Task: estimate the r2SCAN+rVV10 result for the tetragonal PdSe(001)/tetragonal Rb2HgO2(001) interface.
Answer: ideal work of separation 0.651 J/m^2, shortest film–substrate distance 2.06 Å and interfacial dipole 2.78 eV